DFT results

Ni in Fm-3m, Co substituting for Ni, 1 in 27; GGA-PBEsol; D(E) averaged from about 0.4 eV below to about 0.4 eV above EF: 1.466 states/eV per atom; spin polarisation near the Fermi level: -67.11 %; highest spin magnetic moment among all atomic sites: 1.792 μ_B
Mn2B in I4/mcm, (101) surface, 8.0 Å film; revPBE (remark: doubtful: it includes the strain energy of another functional's geometry); surface energy σ: 3.38 J m⁻²
WC-type niobium nitride in P-6m2; GGA-PBEsol; unit cell dimension a: 2.934 Å; lattice parameter c: 2.855 Å [experiment: a = 2.95, c = 2.772 Å (WC type, N-deficient, NbN0.80-NbN0.90)]
SnSiGe2 in P3m1; PET-OMAD-S (machine-learned potential); V/N: 24.7 Å³ per atom
Zr2Te3Se, isolated sheet; PW91 (remark: doubtful: it includes the strain energy of another functional's geometry); formation enthalpy: -1.01 eV per atom
orthorhombic Y2Ni2Ge in Immm; PET-OMat-S (machine-learned potential) (remark: without LO-TO splitting); highest optical phonon frequency at Γ: 226 cm-1
trigonal TiTaNbC3 in P3m1, point defect Ti_{Nb} (q = 0), 24 atoms per supercell; GGA-PBE; mean outward NN displacement Δr around the defect: -0.020 Å; maximum displacement of a host atom from its unrelaxed position: 0.022 Å
trigonal PdAuSn2 in P-3m1; GGA-PBEsol; D(E) averaged from about 0.2 eV below to about 0.2 eV above EF: 0.337 states/eV per atom; mean magnitude of the group velocity on the Fermi surface: 9.896 10⁵ m/s